With a mean-field microkinetic model on rev-vdW-DF2 (worse than guessing on published processes), we obtain for thermal ALD of Rh on Rh(111) from Rh(acac)(cod), then HI, then H2 (doses: 10 Pa for 2 s then 100 Pa for 10 s then 100 Pa for 10 s, with 5 s purges, acac: acetylacetonate, cod: 1,5-cyclooctadiene) (remark: this model missed its lab check; the model has no sink for the precursor's carbon, so any that stays limits growth; by-products leave only because the model's crowding weakens their binding; self-limited growth) a net Rh deposition per ALD cycle at 400 °C of 1.6 atoms/nm².